DFT results

LDA gives Cs2SiH6 (Fm-3m, #225) a CBM effective mass of 0.43 m0.

HSE06 predicts that hexagonal close-packed Ru (ε_biaxial = +1.6%, strain plane (0001)) has a density of states within about 0.4 eV of the Fermi energy of 0.635 states/eV per atom.

PBEsol gives a (010)-oriented InAl3P3As surface (Cm, #8) (film 7.9 angstroms in thickness) a surface formation energy of 0.85 J m-2.

r2SCAN+rVV10 gives a neutral Si-on-Pd antisite defect (next to 4 Ge, 4 Ni, 4 Pd and 1 Si) in Pd2Ni2GeSi (P4mm, #99) (24-atom simulation cell, with respect to the elemental phases) a defect formation enthalpy ΔHf of 2.83 eV.